Formula, Symmetry, System, Functional, Result
LuKO2, "P6_3/mmc, No. 194", -, PBEsol, formation energy per atom -2.82 eV per atom
TaCu3S3Te, "R3m, No. 160", uniaxial [1-100] strain of +2%, HSE06, computed band gap 2.50 eV
Al2In4NAs5, "P3m1, No. 156", -, r2SCAN, B_0 68 GPa
MoWN2, "P-6m2, No. 187", -, PBEsol, atomic volume 10.0 Å³ per atom